## Ba2TiTaO6 [Fm-3m]
HSE06 results
bulk modulus: 183 GPa

## Al3BP4 [Cm, monoclinic]
PBEsol results
bulk modulus: 96 GPa

## Pd5In2Cu [I4/mmm]
PBEsol results
bulk modulus: 168 GPa

## ordered Al0.25Ga0.75Se2 [P1, triclinic]
HSE06+D3(BJ) results
bulk modulus: 27 GPa

## Na2Mg2AsBi [P4mm, tetragonal]
PBEsol results
bulk modulus: 30 GPa

## ZrNH [F-43m, cubic]
r²SCAN results
bulk modulus: 203 GPa

## Mg6ZrO8 [Fm-3m, cubic]
PBEsol+U+D3(BJ)-ATM results
bulk modulus: 137 GPa

## TiTa2W3 [P4/mmm]
PBEsol results
bulk modulus: 239 GPa